crystal; space group; system; functional; remark; result
Y₂CBr₂; R3̄m; -; r2SCAN+D3(BJ)-ATM; -; mean atomic volume 23.8 Å^3/atom
Fe₃In₄; C2/m; -; DFT-HSE06; -; "D(E) averaged from about 0.4 eV below to about 0.4 eV above EF 0.256 states/eV per atom; spin polarization near EF -2.52 %; largest local magnetic moment (spin contribution) 2.983 μ_B"
Hf₃PdCu₂Zn₃; P6̄2m; -; optB86b-vdW; -; D(E) averaged from about 0.4 eV below to about 0.4 eV above EF 0.672 states/eV per atom
Hf₂Au₃; P4/nmm; (100) facet, 8.8 Å film; DFT (LDA); doubtful: it includes the strain energy of another functional's geometry; surface energy γ 2.34 J m⁻²
MnCu₂Zn₆; C2/m; (010) facet, 7.6 Å film; DFT-r2SCAN; not the ground state; E_vac − EF 4.28 eV
ordered In₀.₆Ga₀.₄Te₀.₆Se₀.₄; I4/mmm; (100) facet, 8.3 Å film; DFT (LDA); doubtful: it includes the strain energy of another functional's geometry; surface energy γ 0.41 J m⁻²
MgYPt4Al2; -; (11-20) film, about 9 Å thick (on the ordered crystal's own axes), with Li for the outermost Mg; DFT-HSE06; -; theoretical Eg 0.00 eV
SrSc₄Zn₅; P4/mmm; (110) facet, 9.6 Å film; r2SCAN+SOC; doubtful: it includes the strain energy of another functional's geometry; surface energy γ 1.12 J m⁻²